Calculated properties

Calculations on solid Sn(OCH2tBu)2 (molecules joined by long bonds, space group P1, 2 formula units per primitive cell) with rev-vdW-DF2 yield a mean Sn–O bond distance of 2.165 angstrom, a nearest H–H distance between neighbouring molecules of 2.02 angstrom, a nearest O–O distance between neighbouring molecules of 2.76 angstrom, a minimum intermolecular O–H distance of 2.59 angstrom and a minimum intermolecular Sn–O distance of 2.38 angstrom. Calculations on the Sn(NO$_{3}$)$_{4}$ crystal (molecular solid, P21/c, 4 f.u. per primitive cell) with rev-vdW-DF2 yield a mean Sn–O bond distance of 2.204 angstrom, a minimum intermolecular O–N distance of 2.87 angstrom, a nearest O–O distance between neighbouring molecules of 2.89 angstrom, a nearest N–N distance between neighbouring molecules of 3.75 angstrom and a minimum intermolecular Sn–O distance of 3.96 angstrom.